Simulation summary

We ran MACE-MPA-0 (machine-learned potential) on a neutral C monovacancy (V_C) (next to 2 Nb and 3 Ta) in tantalum niobium carbide (TaNbC2) (P-6m2, no. 187) (32-atom cell, from the pure elements) and found that its defect formation energy is 1.95 eV.